{"compound": "PbFCl-type zirconium oxide sulfide", "system": "-2% [110] uniaxial strain", "method": "PBEsol", "lowest ω_opt(Γ) (< 0 if imaginary) [cm-1]": 168.8}
{"compound": "NiW3", "space_group": "#225", "method": "LDA", "lowest ω_opt(Γ) (< 0 if imaginary) [cm-1]": 103.7}